DFT results

the polar Pca2₁ phase of ZrO2 with 6.25 cat.% Ce (epitaxially strained to the (111) plane of the polar phase at -3% biaxial strain, in its own lowest-energy orientation, single Zr30Ce2O64 SQS) was studied in r2SCAN+rVV10, where its effective number of nearest neighbors of Ce equals 6.8, its mean bond length at Ce sites equals 2.249 Å, its effective number of nearest neighbors of Zr equals 6.7, its mean bond length at Zr sites equals 2.126 Å, its effective number of nearest neighbors of O equals 3.4 and its mean bond length at O sites equals 2.131 Å.
Within r2SCAN+rVV10, the polar Pca2₁ phase of Hf0.5Zr0.5O2 with 6.25 cat.% Ce ((111) film, biaxial strain ε = -2%, one quasi-random cation arrangement in a Hf15Zr15Ce2O64 cell) is found to have an effective number of nearest neighbors of Ce of 6.7, a mean bond length at Ce sites of 2.251 Å, an effective number of nearest neighbors of Hf of 6.8, a mean bond length at Hf sites of 2.121 Å, an effective number of nearest neighbors of Zr of 6.8 and a mean bond length at Zr sites of 2.134 Å.